Formula, Space group, System, Functional, Result
C17H11AuClN5Pt, "Cmc21, no. 36", -, r2SCAN+rVV10, Cl-site Vzz 18.1 ×10²¹ V/m²; η of the EFG at Cl 0.14; magnitude of the Cl quadrupole coupling constant 35.8 MHz; highest-frequency Cl NQR line 17.9 MHz
Fe2Co3Si, "Cmmm, no. 65", -, r2SCAN, average Bader volume of Fe 10.4 Å3; average Bader volume of Co 11.4 Å3; average Bader volume of Si 11.9 Å3
CaHf2Ir3, "P4/mmm, no. 123", -, r2SCAN, bulk resistivity times mean free path along the axis where the product is largest 22.1 ×10⁻¹⁶ Ω m²; current spin polarization 10 %
Mg3[BPO4(OH)3]2·6H2O, "P-1, no. 2", -, r2SCAN+rVV10, average Bader volume of Mg 4.6 Å3; average Bader volume of H 1.7 Å3; average Bader volume of B 1.1 Å3; average Bader volume of P 2.8 Å3; average Bader volume of O 15.4 Å3
Ba2Pd4AgSn3, P-4m2, -, r2SCAN, interband ε2 at 0.5 eV 73; interband ε2 at 0.75 eV 45; interband ε2 at 1 eV 23; interband ε2 at 1.25 eV 19; interband ε2 at 1.5 eV 14; interband ε2 at 2 eV 8.5
ZnMnIn2Br6, P1, -, r2SCAN+U+rVV10, formation energy -0.92 eV/atom
RbCaBr2Cl, P4/mbm, -, r2SCAN+rVV10 shifted to the HSE06 gap, optical absorption edge at 1 μm⁻¹ (direct transitions only) 5.99 eV; computed absorption onset relative to the band gap 0.05 eV; optical absorption edge at 10 μm⁻¹ (direct transitions only) 6.56 eV; 589 nm absorption coefficient due to k-conserving transitions 0.00 per μm; ideal solar cell efficiency for a 0.5 μm thick absorber with direct absorption only 0.0 %
Sr2Zn3Ga4Sn, "P-4m2, no. 115", -, r2SCAN, Sr-site Vzz 2.34 ×10²¹ V/m²; η of the EFG at Sr 0.72; magnitude of the Sr quadrupole coupling constant 17.3 MHz; highest-frequency Sr NQR line 2.76 MHz; Sn-site Vzz -9.82 ×10²¹ V/m²; η of the EFG at Sn 0.00
Li4TiTe3O12, "P2, no. 3", -, r2SCAN, ΔE(VB1–VB2) 1.21 eV
Y2ScRhPd2Sn3, "Amm2, no. 38", -, r2SCAN, formation energy -0.96 eV/atom
ScZrCS, "P63mc, no. 186", -, r2SCAN, interband ε2 at 3 eV 9.1; interband ε2 at 5 eV 8.1
benitoite-type BaSi4O9, -, -, r2SCAN, electron eff. mass (ab plane) 0.80 m_e; electron m* (∥ c) 0.44 m_e
CuGaICl3, "P1, no. 1", -, r2SCAN+rVV10, occupation n_3d per Cu atom 9.8; occupied Cu 3d band center relative to the valence band maximum -0.53 eV; occupation n_4s per Ga atom 0.9; occupied Ga 4s band center relative to the valence band maximum -9.00 eV; occupation n_4p per Ga atom 1.6; occupation n_5p per I atom 5.2
Ba3ZrRuO7, I4mm, -, r2SCAN, ratio of bulk to shear moduli (K/G) 1.89; longitudinal speed of sound 5.73 km/s; speed of sound (transverse waves) 3.19 km/s; mean acoustic wave velocity 3.55 km/s; Debye temperature 427 K; minimum lattice thermal conductivity κ_min 1.1 W/(m K)
SnP2Se3S3, "R3, no. 146", Sn-119 Mossbauer data, r2SCAN+rVV10, Sn isomer shift relative to CaSnO3 or SnO2 1.44 mm/s; ΔEQ(Sn) 0.09 mm/s; Sn-site Vzz -1.09 ×10²¹ V/m²; η of the EFG at Sn 0.00
IrBrCl6, "C2/c, no. 15", -, HSE06, computed bandgap 0.88 eV